First-principles data

[ωB97M(2)//PBE0-D3(BJ)] the gas-phase reaction WOI → WI + O (remark: not checked against measurements): reaction enthalpy at 298 K = 742.5 kJ/mol
[ωB97M(2)//PBE0-D3(BJ)] the gas-phase reaction In(hfac) + H2O → In(OH) + Hhfac, hfac: hexafluoroacetylacetonato (remark: not checked against measurements): reaction enthalpy at 298 K = 94.8 kJ/mol